Calculated properties

- CaIr2SiGe(1 0 0) slab [I4mm, tetragonal], 4.1 Å film: PET-OMat-S (machine-learned potential) surface formation energy 1.51 J/m2
- Ca2AlGeAs(0 1 0) slab [P2_1/m, monoclinic], 4.2 Å film: SevenNet-0 (machine-learned potential) surface formation energy 0.71 J/m2
- Ge2SnTe4 [C2/m], (110) surface, 15.5 Å film: r2SCAN surface formation energy 0.17 J/m2
- LuCuAs2(1 0 0) slab [P4/nmm, tetragonal], 7.6 Å film: HSE03 (remark: doubtful: it includes the strain energy of another functional's geometry) surface formation energy 1.21 J/m2